* single Ag atom adsorbed on the Au(111) surface at a biaxial tensile strain of 3%: r2SCAN+rVV10 d_min(adatom–Au) at the saddle point of the lowest-energy hopping path 2.64 angstrom, saddle-point height over the outermost atom of the clean surface, lowest-energy hopping path 1.93 angstrom, q_Bader at the saddle point of the easiest hop 0.24 e, size of the adatom's Hirshfeld spin moment at the activated state of the easiest hop 0.00 Bohr magnetons